DFT results

Na2NbO6Ta (R3) | MACE-MPA-0+D3(BJ) (machine-learned potential) | formation enthalpy -2.72 eV/atom
SSeSn (Imma) | PET-OMAD-S (machine-learned potential) | formation enthalpy -0.39 eV/atom
Al3As2InN2 (Pm) | LDA (remark: doubtful: it includes the strain energy of another functional's geometry) | formation enthalpy -0.61 eV/atom
Sn2Ge2S3Te (Pm) | rSCAN (remark: doubtful: it includes the strain energy of another functional's geometry) | formation enthalpy -0.25 eV/atom
calcite-type BO3Ti (R-3c) | SevenNet-l3i5 (machine-learned potential) | formation enthalpy -2.60 eV/atom
MoS3TeW (Pmn21) | PBE+D3(BJ) | formation enthalpy -0.75 eV/atom
In3O6Sc (Pc) | PBE | formation enthalpy -2.01 eV/atom
Cd4Mg2SeTe5 (Cm) | r2SCAN (remark: doubtful: it includes the strain energy of another functional's geometry) | formation enthalpy -0.76 eV/atom
Cd2SSe (Pmn21) | r2SCAN | formation enthalpy -0.77 eV/atom
BiSb3Te6 (Cm), 2D slab, number of layers: 1 | SevenNet-l3i5+D3(BJ) (machine-learned potential) | formation enthalpy -0.08 eV/atom
Cl4MgZn (C2/m) | PET-OMAD-S+D3(BJ) (machine-learned potential) | formation enthalpy -1.60 eV/atom
GaP | r2SCAN (remark: doubtful: it includes the strain energy of another functional's geometry) | formation enthalpy -0.51 eV/atom [expt.: formation enthalpy = -103.8 kJ/mol (from red phosphorus)]
HfMoN2 (P-6m2) | PBEsol | formation enthalpy -1.13 eV/atom
Br3Ca2PSn (P4/mmm) | PBEsol | formation enthalpy -1.41 eV/atom
Ba2MoO8RuSr2 (Amm2) | r2SCAN | formation enthalpy -2.57 eV/atom
CsCl-type AlFe | LDA (remark: doubtful: it includes the strain energy of another functional's geometry) | formation enthalpy -0.39 eV/atom [expt.: formation enthalpy = -50 kJ/mol, or -0.26 eV/atom (B2)]